Calculated properties

Formula, Symmetry, measured, Functional, Result
Li5Sr2Mg2O2F9, #11, -, r2SCAN, density 3.49 g/cm³; energy above competing phases 37 meV/atom; cohesive energy 4.84 eV/atom
HfCoAs, F-43m, -, r2SCAN, density 10.81 g/cm³; energy above competing phases -50 meV/atom; cohesive energy 5.47 eV/atom
SrWO2N, #51, -, r2SCAN, density 8.39 g/cm³; energy above competing phases 3 meV/atom; cohesive energy 6.25 eV/atom; states at Fermi level 0.22 per eV per atom
ordered PbHf0.75Ti0.25O3, #7, -, r2SCAN, density 9.59 g/cm³; energy above competing phases 19 meV/atom
In2TeO6, #136, -, r2SCAN, density 6.77 g/cm³; energy above competing phases 24 meV/atom; cohesive energy 4.24 eV/atom
ordered BeSn0.5Ge0.5P2, #31, -, r2SCAN, density 3.70 g/cm³; energy above competing phases 19 meV/atom; cohesive energy 3.84 eV/atom
ScHfTiN3, #156, -, r2SCAN, density 8.02 g/cm³; energy above competing phases 35 meV/atom; cohesive energy 6.93 eV/atom; states at Fermi level 0.31 per eV per atom
MnScO3, #185, "density = 4.48 g/cm³ (hexagonal, LuMnO3 type, X-ray)", r2SCAN+U, density 4.47 g/cm³; energy above competing phases -17 meV/atom
YCoC, #131, -, r2SCAN, density 5.80 g/cm³; energy above competing phases -45 meV/atom; states at Fermi level 0.23 per eV per atom
CaAl3, #166, -, r2SCAN, density 2.48 g/cm³; energy above competing phases 8 meV/atom; cohesive energy 3.49 eV/atom; states at Fermi level 0.42 per eV per atom
CuAlTe2, #160, "CuAlTe2 (chalcopyrite, I-42d): density = 5.5 g/cm³", r2SCAN+rVV10, density 5.48 g/cm³; cohesive energy 3.52 eV/atom
Mg2Pb, #136, "Mg2Pb (antifluorite, Fm-3m): density = 5.1 g/cm³", HSE06, density 4.57 g/cm³; energy above competing phases 214 meV/atom
LiSc5Zr3N9, #8, -, r2SCAN, density 5.06 g/cm³; energy above competing phases 9 meV/atom; cohesive energy 6.56 eV/atom; states at Fermi level 0.11 per eV per atom
Nb5MoGa2, #115, -, r2SCAN, density 8.65 g/cm³; energy above competing phases 88 meV/atom; cohesive energy 5.66 eV/atom; states at Fermi level 1.30 per eV per atom
Ni4Be3Ga, #229, -, PBEsol, density 7.16 g/cm³; energy above competing phases 71 meV/atom; states at Fermi level 0.55 per eV per atom
ordered Ba0.5Ca0.5N2, #12, -, LDA, density 4.52 g/cm³; energy above competing phases 48 meV/atom; states at Fermi level 0.48 per eV per atom